Crystal	Space group	Case	Method	Ionization potential [eV]
Ga2Nb5O10	Amm2	(100) surface	r²SCAN	5.2